Within PBEsol, YVO3 [Pnma] is found to have a formation enthalpy of -3.02 eV/atom.

cubic GaInLaCa [F-43m, No. 216] was studied in rVV10 (remark: doubtful: it includes the strain energy of another functional's geometry), where its formation enthalpy equals -0.49 eV/atom.

rhombohedral BiAg3Rb2CsSb [R3m, No. 160] was studied in HSE06, where its formation enthalpy equals -0.38 eV/atom.

Within MACE-MPA-0 (machine-learned potential), tetragonal barium thioaluminate (BaAl2S4) [I422, No. 97] is found to have a formation enthalpy of -1.49 eV/atom.